Simulation summary

MS-B86bl predicts that v_Ga[0] (site 3 of 3) in Hf₄PtGa₃ (Pmm2, #25) (32-atom cell, from the pure elements) (remark: doubtful: it includes the strain energy of another functional's geometry) has a formation energy E_f of 2.89 eV.
r2SCAN+rVV10 gives a neutral Sb vacancy in Cu3SbSe4 (P-43m) (32-atom cell, from the pure elements) a formation energy E_f of 2.00 eV.
DFT (r2SCAN) gives Cuᵢ[0] in In₃Ga₅P₂As₆ (P1, #1) (32-atom cell, from the pure elements) (remark: doubtful) a formation energy E_f of 1.88 eV.
revTPSS gives v_P[0] (next to 4 Al) in InAl₅P₆ (C222, #21) (24-atom cell, from the pure elements) (remark: doubtful: it includes the strain energy of another functional's geometry) a formation energy E_f of 4.18 eV.
SOGGA gives v_Au[0] in CaAu₂Si₂ (I4/mmm, #139) (25-atom cell, from the pure elements) a formation energy E_f of 1.26 eV.
DFT (r2SCAN) gives a neutral Ir vacancy in Mg4IrCu3 (P4/mmm) (32-atom cell, from the pure elements) a formation energy E_f of 0.96 eV.
DFT (PBEsol) predicts that Va_Se[0] (next to 2 Mo and 1 Pt) in a sheet of PtVMoSe₆ (27-atom cell, from the pure elements) has a formation energy E_f of 1.60 eV.
PET-MAD-S 1.6 (machine-learned potential) gives v_Hf[0] (site 2 of 3) in Hf₅TiC₂N₄ (P-3m1, #164) (36-atom cell, from the pure elements) a formation energy E_f of 1.96 eV.
DFT (LDA) gives Mg_Hf[0] in MgY₂HfO₆ (R3, #146) (40-atom cell, from the pure elements) (remark: doubtful: it includes the strain energy of another functional's geometry) a formation energy E_f of 8.04 eV.
rVV10 predicts that Si_Zn[0] in zinc silicon nitride (ZnSiN₂) (R3m, #160) (28-atom cell, from the pure elements) has a formation energy E_f of -0.55 eV.
PET-OMAD-S (machine-learned potential) predicts that a neutral Pb-on-Sn antisite (site 1 of 2) in PbSnSe2 (P-1) (24-atom cell, from the pure elements) has a formation energy E_f of -0.17 eV.
DFT (r2SCAN) gives a neutral Cu-on-Si antisite (next to 2 Cu, 4 Hf, 1 Si and 2 Ti) in Hf2TiCu4Si4 (C2/m) (33-atom cell, from the pure elements) a formation energy E_f of 0.90 eV.
r2SCAN+SOC gives v_Au[0] in AuAg₂In (I4/mmm, #139) (36-atom cell, from the pure elements) (remark: doubtful: it includes the strain energy of another functional's geometry) a formation energy E_f of 0.78 eV.
SCAN+rVV10 gives P_In[0] (site 2 of 5) in ordered InP₀.₄As₀.₆ (Cm, #8) (30-atom cell, from the pure elements) (remark: doubtful: it includes the strain energy of another functional's geometry) a formation energy E_f of 2.37 eV.
DFT (PBEsol) predicts that Hᵢ[0] in Na₂TlBiI₆ (R3, #146) (30-atom cell, from the pure elements) (remark: doubtful: it includes the strain energy of another functional's geometry) has a formation energy E_f of 1.50 eV.
PET-OMat-S (machine-learned potential) predicts that v_F[0] (site 2 of 4) in gallium trifluoride (GaF₃) (Cmcm, #63) (24-atom cell, Ga-rich) has a formation energy E_f of 1.77 eV.
OFR2 gives v_Pt[0] (next to 1 S, 3 Se and 2 Te) in Pt₄SSe₅Te₂ (Pm, #6) (24-atom cell, from the pure elements) (remark: doubtful: it includes the strain energy of another functional's geometry) a formation energy E_f of 2.75 eV.
hybrid DFT (HSE06) predicts that As_Pd[0] (12-fold site) in ZrPd₅As (P4/mmm, #123) (28-atom cell, from the pure elements) (remark: doubtful: it includes the strain energy of another functional's geometry) has a formation energy E_f of 1.63 eV.
r2SCAN+rVV10 gives v_As[0] (next to 3 Ge) in Na₂BeGeAs₂ (P3m1, #156) (54-atom cell, from the pure elements) (remark: doubtful: it includes the strain energy of another functional's geometry) a formation energy E_f of 2.55 eV.
PET-OMat-S (machine-learned potential) predicts that v_In[0] in In₂CuMnS₄ (I-42m, #121) (32-atom cell, from the pure elements) has a formation energy E_f of -0.75 eV.
DFT (PBEsol) predicts that Cᵢ[0] in La₈Ge₅As (I-4, #82) (28-atom cell, from the pure elements) has a formation energy E_f of 1.28 eV.
PET-OMAD-S (machine-learned potential) gives Ti_Hf[0] in HfWTi₃C₅ (R3m, #160) (40-atom cell, from the pure elements) a formation energy E_f of -0.05 eV.
DFT (PBEsol) gives Ge_As[0] in BeCdGe₂As₄ (I-4, #82) (32-atom cell, from the pure elements) a formation energy E_f of 0.77 eV.
DFT (r2SCAN) predicts that Zr_Zn[0] in MgZrRhZn (F-43m, #216) (32-atom cell, from the pure elements) has a formation energy E_f of 1.09 eV.